Computed values

formula & symmetry & system & functional & volume [Å³/atom] \\
\hline
Cu$_2$SrO$_2$ & I4$_1$/amd & biaxial ε$_∥$ = +2%, (100) plane & DFT-r2SCAN & 15 \\
AlBa & P$\bar{1}$ & - & DFT-r2SCAN & 36 \\
ordered LiCl$_{0.5}$I$_{0.25}$Br$_{0.25}$ & I$\bar{4}$ & - & DFT-HSE06 & 24 \\
Ti2ZnN & P63/mmc & - & DFT (LDA) & 12 \\